Crystal  Space group  System  Functional  Remark  Result
TaMo  Cmmm  Nb substituting for Ta, 1 in 16  r2SCAN meta-GGA  doubtful: it includes the strain energy of another functional's geometry  energy of substitution 0.0 eV
S6 Sn2 Zr1  -  ultrathin sheet  r2SCAN meta-GGA  -  computed bandgap energy 1.3 eV
Al3 In1 S8 Sr2  Pm  -  PBE+D3(BJ)  doubtful: it includes the strain energy of another functional's geometry  formation energy referenced to the Cccm phases of SrIn2S4 and SrAl2S4 10.19 meV/atom
CsAlBr4 (cesium tetrabromoaluminate)  Pnma  (001) facet, 10.3 Å film  PET-OMAD-S+D3(BJ) (machine-learned potential)  -  surface formation energy 0.2 J m-2
Ru2HgSi  P4/mmm  neutral Ru-on-Si antisite, 32-atom cell, from the pure elements  GGA-PBEsol  -  formation enthalpy 3.1 eV
ThNi  Pnma  Cu substituting for Ni (site 2 of 2), 1 in 16  GGA-PBEsol  -  electronic density of states near the Fermi level (within about 0.4 eV) 0.957 states/eV per atom
Mg1 O6 Si2 Zn1  Cm  -  GGA-PBEsol  -  atomic volume 10 Å^3/atom
Na3Ag3O2I2  P-4m2  neutral O interstitial, 30-atom cell, from the pure elements  GGA-PBEsol  -  formation enthalpy 0.2 eV